crystal; system; theory; remark; result
SiO2(101) (α-cristobalite, single SiOH: 4.9 nm⁻²); "O atom (in a molecule with no bond to the surface; bonded to C and Si; accepting an H bond from O) of intact adsorbed (3-aminopropyl)triethoxysilane, adsorbate coverage of 0.61 per nm²"; HSE06 ΔSCF on r2SCAN+rVV10 geometries; its lab check passed, but had no case like this; "core-level O 1s binding energy (from the vacuum level of the adsorbate-free surface, calibrated to one measured line) 537.78 eV; core-level O 1s binding-energy shift (relative to the substrate's own line) -0.18 eV"
hydroxyl-covered monoclinic HfO2(-111) with OH densities of 2.3 nm⁻² (terminal) and 2.3 nm⁻² (bridging); "O atom (bonded to C, and to Hf of the surface; one of 2 alike) of intact adsorbed CO2, adsorbate coverage of 0.76 per nm²"; PBEsol ΔSCF on r2SCAN+rVV10 geometries; "its lab check passed, but had no case like this; at best metastable, as a reacted form is lower"; "core-level O 1s binding energy (from the vacuum level of the adsorbate-free surface, calibrated to one measured line) 537.00 eV; core-level O 1s binding-energy shift (relative to the substrate's own line) 1.66 eV"
hydroxylated α-Al2O3(0001) surface with 15.3 bridging OH groups per nm²; "surface O atom (bonded to 2 Al, and to Al of the adsorbate; accepting an H bond from O; 0.1 Å above the adsorbate-free surface's top heavy atom) beside the adsorbed product of the step O-SiMe3* + Al2Me6 → O-Al2Me5* + SiMe4 (earlier: SiMe3(NMe2) binds at O-H and loses NMe2 as HNMe2), adsorbate coverage of 0.73 per nm²"; r2SCAN ΔSCF on r2SCAN+rVV10 geometries; "its lab check passed, but had no case like this; the product may have lower forms"; "core-level O 1s binding energy (from the vacuum level of the adsorbate-free surface, calibrated to one measured line) 534.11 eV; core-level O 1s binding-energy shift (relative to the substrate's own line) -0.13 eV; initial-state part of the O 1s shift (relative to the substrate's own line) -0.39 eV; final-state (screening) part of the O 1s shift (relative to the substrate's own line) 0.26 eV"